First-principles data

| Crystal | Space group | Case | Theory | Remark | Result |
|---|---|---|---|---|---|
| MgSc3C | Pm-3m | - | vdW-DF-cx | - | density of states within about 0.2 eV of the Fermi level 1.274 states/eV per atom |
| CrNi5 | F-43m | - | rMS-RPBEl | not the ground state | density of states within about 0.2 eV of the Fermi level 1.663 states/eV per atom; spin polarisation near the Fermi level -6.95 %; largest spin moment on one atom 3.255 μB |
| RhCu2In | P4/mmm | uniaxially strained by +2.4% along [001] | r2SCAN+D3(BJ)-ATM+SOC | - | density of states within about 0.2 eV of the Fermi level 0.217 states/eV per atom; mean Fermi velocity 7.238 10⁵ m/s; energy relative to the unstrained cell 3.472 meV/atom; uniaxial stress, positive in tension 3.334 GPa |
| Ni2CuIn | I-4m2 | - | LDA (VWN) | - | density of states within about 0.2 eV of the Fermi level 0.577 states/eV per atom; mean Fermi velocity 4.955 10⁵ m/s |
| VRh2Pt | Ama2 | - | DFT-HSE06 | - | density of states within about 0.2 eV of the Fermi level 0.537 states/eV per atom |
| RuCo3Ni2 | P3m1 | - | DFT-PBEsol | - | density of states within about 0.2 eV of the Fermi level 1.140 states/eV per atom; spin polarisation near the Fermi level -49.61 %; shear modulus (Hill average) 115.9 GPa; Young's modulus (Hill average) 301.0 GPa; elastic constant C11 421.5 GPa; elastic constant C12 187.2 GPa |
| MgZrGa2 | P4/mmm | - | DFT-PBEsol | - | density of states within about 0.2 eV of the Fermi level 0.300 states/eV per atom; mean Fermi velocity 7.288 10⁵ m/s; shear modulus (Hill average) 64.28 GPa; Young's modulus (Hill average) 157.0 GPa; elastic constant C11 166.7 GPa; elastic constant C12 42.08 GPa |
| V2CuAl | P4/mmm | - | revTPSS | - | density of states within about 0.2 eV of the Fermi level 0.880 states/eV per atom; mean Fermi velocity 3.104 10⁵ m/s |
| Y2Fe2Ga | Immm | at the lattice parameters of Y2Ru2Ga | DFT-r2SCAN | - | density of states within about 0.2 eV of the Fermi level 0.740 states/eV per atom; spin polarisation near the Fermi level -38.67 %; largest spin moment on one atom 2.609 μB |
| PtCoO2 delafossite | - | +2.25% shear deformation between [0001] and [11-20] | DFT (LDA) | - | density of states within about 0.2 eV of the Fermi level 0.206 states/eV per atom; mean Fermi velocity 5.711 10⁵ m/s; energy relative to the unstrained cell 1.379 meV/atom; shear stress 1.990 GPa; Drude plasma energy (mean over directions) 4.645 eV; resistivity times mean free path, ρλ (mean over directions) 20.07 10⁻¹⁶ Ω m² |
| Pb3Ge5 | Amm2 | +2.25% biaxial strain in the (010) plane, other dimensions held | HSEsol+SOC | - | density of states within about 0.2 eV of the Fermi level 0.097 states/eV per atom; energy relative to the unstrained cell 10.35 meV/atom; mean in-plane stress, positive in tension 2.459 GPa |
| rock salt GaTe | - | uniaxially strained by -2% along [111] | HISS+SOC | - | density of states within about 0.2 eV of the Fermi level 0.378 states/eV per atom; mean Fermi velocity 11.70 10⁵ m/s; energy relative to the unstrained cell -0.742 meV/atom; uniaxial stress, positive in tension 0.094 GPa |
| full-Heusler HfRu2Sn | - | - | DFT-r2SCAN | - | density of states within about 0.2 eV of the Fermi level 0.098 states/eV per atom; shear modulus (Hill average) 122.8 GPa; Young's modulus (Hill average) 310.5 GPa; elastic constant C11 385.2 GPa; elastic constant C12 137.1 GPa; elastic constant C44 121.9 GPa |
| NbNi6Ge | P-6m2 | - | DFT-HSE06 | - | density of states within about 0.2 eV of the Fermi level 0.261 states/eV per atom |
| ScHfPtPd | F-43m | - | DFT-PBEsol | - | density of states within about 0.2 eV of the Fermi level 0.809 states/eV per atom; mean Fermi velocity 4.945 10⁵ m/s; shear modulus (Hill average) 38.84 GPa; Young's modulus (Hill average) 107.8 GPa; elastic constant C11 191.9 GPa; elastic constant C12 143.5 GPa |
| Ca2ZnNi2 | Immm | (100) plane strained biaxially by +1.6%, remaining dimensions unchanged | DFT-PBEsol | - | density of states within about 0.2 eV of the Fermi level 0.522 states/eV per atom; energy relative to the unstrained cell 4.008 meV/atom; mean in-plane stress, positive in tension 2.090 GPa |